Calculated properties

- A-lanthanum sesquioxide, H_i-Vac_O pair, charge -2, spin 3/2, on the O site with 4 La at a mean 2.39 Å, about C3v symmetry, nucleus: La with 6 O at 2.41 to 2.78 Å, with the most spin: r2SCAN on HSE06 geometries (remark: hardly checked against measurements for such a metal; the ground state is unsure; the orbital term is left out, and may be large; the isotropic part lacks core polarization) isotropic part of the ¹³⁹La hyperfine tensor 178 MHz, anisotropic ¹³⁹La hyperfine coupling constant b (A∥ = a + 2b) 4.23 MHz